Simulation summary

PbSrPBr [#160]
functional: DSH
calculated band gap: 2.20 eV

Pb₂Mg₆Se₄Te₃S [#42]
functional: PBEsol+D3(BJ)
calculated band gap: 1.27 eV

SrPbH₂O₂ClBr [#156], +0.8% uniaxial strain parallel to [112̄0]
functional: B1WC
calculated band gap: 4.07 eV

Au₂HgGeTe₂S₂ [#5]
functional: DFT-HSE06
calculated band gap: 0.52 eV

Ba₃V₂O₈ [#166], +1% biaxial strain parallel to (0001)
functional: evGW@r2SCAN
calculated band gap: 7.20 eV
expt.: unstrained Ba3V2O8 (rhombohedral, R-3m): optical gap = 4.0 eV (fundamental absorption boundary, optical absorption)

C8H14O4 [P1], at 2 GPa
functional: SOGGA11
calculated band gap: 5.08 eV

CdHgSe₂ [#123]
functional: vdW-DF-C09
calculated band gap: 0.00 eV

HfV2SiC4 [P3m1], at 16 GPa
functional: optB88-vdW
calculated band gap: 0.00 eV